compound, space group, functional, result
barium gallium antimonide (Ba7Ga4Sb9), Pmmn, r²SCAN+rVV10, nearest neighbours (Ga–Sb) 2.62 Å; nearest neighbours (Ba–Ga) 3.32 Å; nearest neighbours (Ba–Sb) 3.33 Å
Ba2LuAuO6, Fm-3m, r2SCAN, volume 14.4 Å³ per atom